DFT results

According to PBEsol, trigonal Pb₃Zn₃SSe₅ (space group P3m1, no. 156) has a crystal density of 6.139 g/cm3, a mean NN distance of 2.593 Å, a unit cell dimension a of 4.035 Å, a cell length c of 23.88 Å and a ⟨d⟩ from the Pb site to its 4 NNs of 2.922 Å.